NaAcS₂ (R3̄m) was studied in r2SCAN, where its electronic permittivity equals 4.46, its lowest optical vibration equals 99 cm⁻¹, its highest vibration at Γ, with the longitudinal shift equals 285 cm⁻¹ and its frequency of Na in step with its own copies equals 131 cm⁻¹.